Formula  Case  Functional  Remark  Charge transition level ε(+1/0) relative to the VBM at -2% biaxial strain in the (001) plane, most favorable defect orientation [eV]
c-BN  C substituting for N complexed with Mg substituting for B (CN–MgB), most favourable atomic arrangement for each defect charge  HSE06  it may have changed its form; not checked against measurements  0.092